First-principles data

DFT (PBEsol) gives σ-Ta<sub>2</sub>Al (at 7.5 GPa) a volume of 16.0 Å3/atom.